At the r2SCAN level, barium tetragermanate (P321) shows a r2SCAN E_g w/o SOC of 4.04 eV.